First-principles data

* Hf2STe3 in C2/m, sheet, 3 layers: HSE12 ionization energy 5.01 eV